Calculations on an O atom (neighbours Ga at 1.85 Å (which has 4 O), Zn at 1.98 Å (4 O), Zn at 2.00 Å (3 O), Zn at 2.27 Å (5 O); 5.92 Å from the defect) at an O vacancy holding one H (charge 0; as H on metal; the missing O was bonded to 2 Ga and 1 Zn; nearest metals Ga at 1.9 Å, Ga at 2.0 Å, Zn at 3.4 Å, Ga at 3.7 Å and Ga at 3.7 Å) in amorphous oxide of Ga and Zn in the atomic ratio 1:1 with LAK on r2SCAN geometries (remark: a learned potential made the glass; this form is never the stable one in HSE06) yield a s-channel spin population in the atom's projector augmented-wave sphere of 0.005 electrons and a n_p↑ − n_p↓ within the atomic PAW sphere of 0.042 electrons.
Calculations on the reaction of Hf(OH)Cl3 with H2O to form Hf(OH)2Cl2 and HCl in the gas phase with transition-state theory with Eckart tunneling on PW6B95-D3(BJ)//ωB97X-D3(BJ) (remark: the same calculation in ωB97M-V missed its lab check on rates) yield a log10 of the high-pressure-limit rate constant (cm³ molecule⁻¹ s⁻¹) at 100 °C of -16.3, a log10 of the high-pressure-limit rate constant (cm³ molecule⁻¹ s⁻¹) at 200 °C of -15.5, a log10 of the high-pressure-limit rate constant (cm³ molecule⁻¹ s⁻¹) at 300 °C of -15.0 and a log10 of the high-pressure-limit rate constant (cm³ molecule⁻¹ s⁻¹) at 400 °C of -14.6.
With rev-vdW-DF2, we obtain for Al(N(CH3)2)3 adsorbed on Al/Sc-terminated Al3Sc(111) precovered with 5.4 I per nm² (2.03 nm² cell) (remark: this method missed its lab check on clean surfaces; the surface itself rearranges) an E_ads (negative if bound) of -0.85 eV.
With PBEsol on rescaled r2SCAN geometries, we obtain for an interstitial O atom (O_i) in niobium diboride (P6/mmm) (under 1 bar of O2, if no compound forms) (remark: not checked against measurements; the real crystal is probably full of vacancies, unlike this ideal one) a log10 of the equilibrium concentration of dissolved O in atoms per host atom at 100 °C of -30.3, a log10 of the equilibrium concentration of dissolved O in atoms per host atom at 400 °C of -18.9 and a log10 of the equilibrium concentration of dissolved O in atoms per host atom at 800 °C of -13.6.
With LAK on r2SCAN geometries, we obtain for a Ga atom (bonded to 4 O; 2.87 Å from the defect) at an O vacancy (charge +2; the missing O was bonded to 2 Ga and 1 Zn; nearest metals Zn at 2.3 Å, Ga at 2.9 Å, Ga at 2.9 Å, Zn at 3.0 Å and Zn at 3.2 Å) in amorphous oxide of Ga and Zn in the atomic ratio 1:5 (remark: such values missed their lab check; a learned potential made the glass; includes a lasting rearrangement of the glass) a ⁷¹Ga quadrupolar coupling constant C_Q of 15.4 MHz.
Calculations on an O atom (bonded to 3 In and 1 Zn at 2.06 to 2.32 Å) in amorphous oxide of In and Zn in the atomic ratio 1:1 (defect-free, quenched sample 7) with LAK on r2SCAN geometries (remark: such values missed their lab check; a learned potential made the glass) yield a ¹⁷O QCC (C_Q) of 2.41 MHz.
With r2SCAN on r2SCAN+rVV10 geometries, we obtain for the adsorbed product of the step Mo(CO)6 → Mo(CO)5* + CO* on pristine Ta(110) (coverage 0.81 per nm²) (remark: the product may have lower forms) a Φ (with adsorbate) of 5.04 eV.
Calculations on an O atom (neighbours Ga at 1.82 Å (which has 4 O), Ga at 1.88 Å (4 O), In at 2.23 Å (6 O); 1.76 Å from the defect) at an O vacancy (charge +2; the missing O was bonded to 1 In and 2 Ga; nearest metals Ga at 1.9 Å, Ga at 2.3 Å, In at 2.5 Å, In at 3.0 Å and Ga at 3.2 Å) in amorphous 2:3:1 indium-gallium-zinc oxide (1 eV broadening, energy scale calibrated to ZnO's measured peak) with r2SCAN with half a core hole (remark: not checked against measurements; a learned potential made the glass) yield an O K-edge absorption intensity at the top of peak 1 of 3 (as a cross section) of 1.37 Mb, a X-ray absorption cross-section σ at the 2nd of 3 O K-edge peaks of 0.82 Mb and a σ_peak (O K-edge XAS, peak 3 of 3) of 0.42 Mb.
Calculations on an In atom (bonded to 5 O; 2.58 Å from the defect) at interstitial H (charge -1; as a hydroxyl; nearest metals In at 2.5 Å, In at 2.6 Å, In at 2.6 Å, In at 2.7 Å and In at 3.0 Å) in non-crystalline In2O3 with DFT-r2SCAN (remark: such values missed their lab check, which had only other elements; a learned potential made the glass; it may ionize in a larger cell; metals trap two of the electrons, and in HSE06 such forms are almost never as stable as charge +1; includes a lasting rearrangement of the glass) yield a nuclear quadrupole interaction constant C_Q(¹¹⁵In) of 186 MHz and an asymmetry parameter η of the electric field gradient tensor of 0.47.
Calculations on a random distribution of Ta on the Ti sublattice of titanium disilicide (Fddd) (2.9 per 100 lattice sites, or 9% of the Ti sites) with DFT-PBEsol yield a shortest Ta–Ta distance of 3.17 Å, a closest Ta···Ti contact of 3.16 Å, a closest Ta···Si contact of 2.56 Å, a shortest Ti–Ti distance of 3.17 Å, a closest Ti···Si contact of 2.51 Å and a shortest Si–Si distance of 2.50 Å.
With r2SCAN+rVV10, we obtain for sphalerite-type AlN with Zn and Ge occupying 4.17% and 4.17% of the cation sublattice, respectively (stress-free, one quasi-random Al44Zn2Ge2N48 cell) a volume/cation of 20.96 Å3.
Calculations on an ordered monolayer of the thiol C11H25NS (R-SH → RS* + H*, R = 11-aminoundecyl, H* on a surface anion) on pristine (10-10) face of AlN (3.24 molecules per nm², 1 per cell) with BEEF-vdW on rev-vdW-DF2 geometries (remark: not checked against measurements) yield a reaction energy per molecule relative to the uncoated surface and gas-phase molecules (negative = favorable) of -3.54 eV.
With TASK on r2SCAN geometries, we obtain for the F-43m GaSb host with calcium incorporated at 3.12% of the gallium lattice positions (5.5×10²⁰ cm⁻³) (periodic array of neutral dopants, at the undoped r2SCAN+rVV10 lattice, site symmetry 3m, no spin-orbit coupling) (remark: not checked against measurements; another form is close in energy, and other methods may prefer it) a cell volume times rms matrix element of the dopant potential between valence states separated by 0.52 Å⁻¹ and lying 0.30 eV from the band edge of 95 eV Å³.
Calculations on an ordered monolayer of the carboxylic acid C19H38O2 (R-COOH → RCOO* + ½ H2, R = octadecyl) on bare tetragonal W2N(001), of the β-Mo2N type (5.46 molecules per nm², 1 per cell) with BEEF-vdW on rev-vdW-DF2 geometries (remark: not checked against measurements) yield a Φ_bare of 4.18 eV.
Calculations on Zr(C2H4)I3(ads) → ZrI3(ads) + C2H4(ads) on Al-terminated ZrAl3-type ZrAl3(110) with optB88-vdW//rev-vdW-DF2 (remark: this method puts whole depositions too far uphill) yield an energy of reaction with all species adsorbed separately of 0.32 eV.
With r2SCAN+rVV10, we obtain for the ligand transfer F* + Hhfac → hfac* + HF, which hands hfac to a top Sn atom (originally bonded to 5 O and 1 F) on fluorine-terminated rutile SnO2(110) at 9.3 F nm⁻² (1.29 nm² cell) (remark: sensitive to the slab's thickness) a ZPE(TS) − ZPE(adsorbed state) of -0.07 eV, a change in zero-point energy from the separated reactants to the transition state of -0.05 eV and a zero-point correction to the adsorption energy before reaction of 0.01 eV.
With PBEsol on HSE06 geometries, we obtain for a Fe-on-Y substitution (Fe_Y) in cubic yttrium oxide (Ia-3) (charge +2, spin 3/2, on the Y site with 6 O at a mean 2.28 Å, about S6 symmetry, nucleus: Y with 6 O at 2.21 to 2.42 Å, 3.47 Å from the atom with the most spin, mean of 6 alike) (remark: hardly checked against measurements for such a metal; the isotropic part lacks core polarization) an A_iso(⁸⁹Y) of -2.66 MHz and a ⁸⁹Y uniaxial hyperfine constant (A∥ − a_iso)/2 of -0.54 MHz.
With DFT-PBEsol, we obtain for polar Pca2₁ Hf0.5Zr0.5O2 with cation-site fractions of 6.25% Y and 6.25% Ta (clamped to the polar phase's (001) plane at -2% biaxial strain, in its own lowest orientation, one quasi-random Hf14Zr14Y2Ta2O64 cell) (remark: not checked against measurements) an energy relative to the polar orthorhombic Pca2_1 film of -22.2 meV per formula unit.
Calculations on the reaction Ca* + 2 F* + 2 HCOOH(g) → Ca vacancy + Ca(HCOO)2(g) + 2 HF(g) at a top Ca atom (originally bonded to 7 F) on CaF2(111) (1.52 nm² cell) with r2SCAN+rVV10 (remark: this method missed its lab check on which materials etch) yield an overall reaction energy per atom removed of 5.71 eV.
With r2SCAN+rVV10 on rescaled rev-vdW-DF2 geometries, we obtain for boron interstitial in the subsurface region of PtSi(011) (Si-terminated) (axes b < a < c, 1.3 B atoms/nm², most stable site up to 2.37 Å deep) (remark: the same calculation in rev-vdW-DF2 missed its lab check on pure metals; a host atom moved far off its site) a B absorption energy E_abs referenced to gas-phase BH3 − 3/2 H2 (negative values are exothermic) of 1.07 eV.
Calculations on the recoil ejection of Mo from the surface of initially clean Mo(110) with 1.2 H atoms added per nm² (kick along the outward normal to the Mo atom, which has 10 Mo-Mo and 1 Mo-H bonds to the surface and lies 1.11 Å below the highest atom, 0.84 nm² cell at 0 K, one trajectory after a recoil of 7.981 eV) with r2SCAN molecular dynamics yield a Mo kinetic energy perpendicular to the surface at 13.99 fs of 6.99 eV, a Mo kinetic energy perpendicular to the surface at 27.19 fs of 5.83 eV, a Mo kinetic energy perpendicular to the surface at 42.59 fs of 4.66 eV, a Mo kinetic energy perpendicular to the surface at 60.19 fs of 3.52 eV, a Mo kinetic energy perpendicular to the surface at 79.99 fs of 2.50 eV and a Mo kinetic energy perpendicular to the surface at 106.39 fs of 1.60 eV.
With r2SCAN+rVV10, we obtain for a Pca2_1 Hf0.5Zr0.5O2 (100) slab in vacuum (6 cation layers) (polar axis c, Hf and Zr in alternate planes, 1×2 cell, bare, doped with 2 In for Hf and 1 O vacancy per 51 Å² cell, dopants in the outermost cation layer at the face with the lower vacuum level before doping) (remark: not checked against measurements; the doped film is only metastable) an energy of solution per In ion, bixbyite In2O3 taken up, monoclinic HfO2 given off of 0.163 eV per In and a vacuum-level shift on doping at the face where the level was initially higher minus that at the face where it was initially lower of 0.17 eV.
With HISS, we obtain for a Tc-on-Zr substitution (Tc_Zr) in m-zirconia (net spin 2 μB at charge +1 and 3 μB at charge 0) (remark: such barriers missed their lab check, and real ones can be far lower) a Marcus-theory energy barrier to electron capture, initial charge +1 of 0.95 eV.
With G0W0@ωB97X-D3(BJ)//ωB97X-D3(BJ), we obtain for gaseous FeI2(CO)2 (name: dicarbonyldiiodoiron) (remark: not checked against measurements; a ground state's spin is unsure) a binding energy of occupied level 19 counted down from the HOMO, degenerate levels counted once of 17.9 eV, a binding energy of occupied level 20 counted down from the HOMO, degenerate levels counted once of 20.5 eV, a binding energy of occupied level 21 counted down from the HOMO, degenerate levels counted once of 20.8 eV, a binding energy of occupied level 22 counted down from the HOMO, degenerate levels counted once of 20.8 eV and a binding energy of occupied level 23 counted down from the HOMO, degenerate levels counted once of 37.1 eV.
Calculations on N on Si's site at the extrinsic stacking fault on (111) in Si (Fd-3m) (charge 0, with its carrier, as in a heavily doped crystal, relative to its site in the bulk) with r2SCAN (VASP) (remark: not checked against measurements) yield a site energy ΔE in a cubic (ABC) stacking environment, 1.2 Å from the central plane of the planar defect of -0.048 eV, an E_seg (hexagonal stacking, 2.0 Å from the fault midplane) of 0.015 eV, an E_seg (hexagonal stacking, 4.3 Å from the fault midplane) of 0.022 eV, a site energy ΔE in a cubic (ABC) stacking environment, 5.1 Å from the central plane of the planar defect of -0.061 eV and a site energy ΔE in a cubic (ABC) stacking environment, 13.8 Å from the central plane of the planar defect of 0.000 eV.
With RPBE on rescaled r2SCAN geometries, we obtain for an isolated 0.8 nm thick (010) slab of Ru2Si (Pnma) (4 atomic layers, 300 K, current along [001]) (remark: not checked against measurements) a ballistic Landauer conductance per unit width at μ − E_F = -0.2 eV of 3.50 G₀/nm, a ballistic Landauer conductance per unit width at μ − E_F = -0.1 eV of 3.34 G₀/nm, a ballistic Landauer conductance per unit width at μ − E_F = +0.1 eV of 4.14 G₀/nm and a ballistic Landauer conductance per unit width at μ − E_F = +0.2 eV of 3.91 G₀/nm.
Calculations on a shorted capacitor of polar (Pca21) HfO2 (001) between W(110) electrodes (8 cation planes thick, bcc W strained to fit the film, abrupt single-domain model, polarization counted from cubic fluorite, with 1 O removed for each outermost cation at its top interface, polarized toward the top interface) with HSE06 band edges on the r2SCAN+rVV10 line-up (remark: this method missed its lab check) yield a conduction-band offset from the electrode Fermi level (P away from the interface) of 2.06 eV, an electron Schottky barrier height with polarization pointing toward the interface of 1.11 eV, a hole barrier height for polarization directed away from the interface of 4.03 eV and a hole barrier height for polarization directed toward the interface of 4.98 eV.
Calculations on interstitial P in zinc-blende InP (F-43m) (charge +1, Cs symmetry, local vibrational mode: the 3rd highest of 7 found about its light atoms, mostly of atoms other than the defect's P) with HSE06 at r2SCAN's lattice yield a harmonic wavenumber for a supercell of 64 lattice sites with single-k-point sampling of 379 cm⁻¹.
With PBEsol ΔSCF on r2SCAN+rVV10 geometries, we obtain for a Si atom (in C5H16NSi, which has no bond to the surface; bonded to 3 C and N) of reacted SiMe3(NMe2) (turned into C5H16NSi (with H from the slab, with no bond to the surface)) on zinc-blende ZnS(110), with one H2S for each top Zn, a third of them split into SH and H (coverage 0.82 per nm²) (remark: not checked against measurements; the surface is metastable, as it has a lower form; other products may be lower) a Si 2p3/2 core-level shift (CLS) referenced to Si with one N and 3 C neighbors in the free SiMe3(NMe2) molecule of 1.20 eV.
Calculations on Si-N bond breaking by OH⁻(aq) in SiCN modeled as a Si(OH)3-N(CH3)SiH3 cluster (3 further explicit waters, etchant at 1 mol/L, associative path) with r2SCAN-D4/SMD//B3LYP-D4 (remark: this method missed its lab check) yield a Gibbs free energy of the product complex relative to the separated reactants at 25 °C of -53.6 kJ mol⁻¹.
With DFT-PBEsol, we obtain for polar Pca2₁ HfO2 with cation-site fractions of 6.25% Y and 6.25% Nb (clamped to the polar phase's (001) plane at -2% biaxial strain, in its own lowest orientation, one quasi-random Hf28Y2Nb2O64 cell) (remark: not checked against measurements) an energy relative to the polar orthorhombic Pca2_1 film of -22.3 meV per formula unit.
With LAK ΔSCF on r2SCAN geometries, we obtain for a Zn atom (with a share of the trapped electrons; neighbours O at 1.91 and 1.96 Å; nearest metal Ga at 2.32 Å; 1.83 Å from the defect) at an O vacancy holding one H (charge -1; as H on metal; the missing O was bonded to 2 Ga and 1 Zn; nearest metals Ga at 1.4 Å, Zn at 1.8 Å, Ga at 2.2 Å, Ga at 3.1 Å and Ga at 3.2 Å) in amorphous oxide of Ga and Zn in the atomic ratio 2:1 (remark: not checked against measurements; a learned potential made the glass; metals trap two of the electrons; without the cell's charged background, about 0.2 eV higher per unit of positive charge) a Zn 2p binding energy relative to the average for zinc in the defect-free film of 0.30 eV.